First-principles data

DFT-r2SCAN run on cubic K2LaNpO6 (space group Fm-3m, no. 225) finished: shortest Np–O bond length = 2.01 Å, shortest La–O bond length = 2.38 Å, shortest K–O bond length = 3.11 Å
DFT-r2SCAN run on CaScRh2 (space group P4/mmm) finished: g(E_F) = 0.34 per eV per atom